Computed values

- MgVN2 (R-3m), (11-20) surface, 5.8 Å film: r²SCAN work function 3.26 eV